First-principles data

r²SCAN run on Gd3YO6 [R-3], at 300 K finished: κ_ph = 10 W/m·K, lattice thermal conductivity κ_l in the absence of isotopic disorder = 10 W/m·K, lattice thermal conductivity including grain-boundary scattering (100 nm grains) = 5.0 W/m·K, lattice component of thermal diffusivity = 4.6 mm²/s, isochoric volumetric heat capacity = 2.20 MJ/(m³ K), C_v-weighted anharmonic phonon linewidth as % of frequency = 1.7
r²SCAN run on Y2WO6 [P42/mnm], at 600 K finished: lattice thermal conductivity along the a axis = 4.0 W/m·K, phonon thermal conductivity along b = 4.0 W/m·K, phonon thermal conductivity parallel to c = 3.3 W/m·K
r2SCAN+rVV10 run on defect chalcopyrite ZnGa2Te4 [I-4], at 300 K finished: lattice thermal conductivity along the a axis = 5.4 W/m·K, phonon thermal conductivity along b = 5.4 W/m·K, phonon thermal conductivity parallel to c = 6.0 W/m·K
r²SCAN run on BaPr2PdO5 [P4/mbm], at 600 K finished: lattice thermal conductivity along the a axis = 1.6 W/m·K, phonon thermal conductivity along b = 1.6 W/m·K, phonon thermal conductivity parallel to c = 1.5 W/m·K
r2SCAN+U+rVV10 run on MgNi3F8 [R-3m], at 300 K finished: κ_ph = 13 W/m·K, lattice thermal conductivity κ_l in the absence of isotopic disorder = 14 W/m·K, lattice thermal conductivity including grain-boundary scattering (100 nm grains) = 9.9 W/m·K, lattice component of thermal diffusivity = 4.4 mm²/s, isochoric volumetric heat capacity = 3.06 MJ/(m³ K), C_v-weighted anharmonic phonon linewidth as % of frequency = 1.4
r²SCAN run on CaCTeO5 [Pbca], at 300 K finished: κ_ph = 1.7 W/m·K, lattice thermal conductivity κ_l in the absence of isotopic disorder = 1.8 W/m·K, lattice thermal conductivity including grain-boundary scattering (100 nm grains) = 1.5 W/m·K, lattice component of thermal diffusivity = 0.79 mm²/s, isochoric volumetric heat capacity = 2.22 MJ/(m³ K), C_v-weighted anharmonic phonon linewidth as % of frequency = 2.6
r2SCAN+U run on Sr2MnHfO6 [C2/m], at 300 K finished: lattice thermal conductivity along the a axis = 4.5 W/m·K, phonon thermal conductivity along b = 4.4 W/m·K, phonon thermal conductivity parallel to c = 4.9 W/m·K
r²SCAN run on BaScSe2F [P4/mmm], at 600 K finished: κ_ph = 2.3 W/m·K, lattice thermal conductivity κ_l in the absence of isotopic disorder = 2.3 W/m·K, lattice thermal conductivity including grain-boundary scattering (100 nm grains) = 2.1 W/m·K, lattice component of thermal diffusivity = 1.4 mm²/s, isochoric volumetric heat capacity = 1.70 MJ/(m³ K), C_v-weighted anharmonic phonon linewidth as % of frequency = 5.2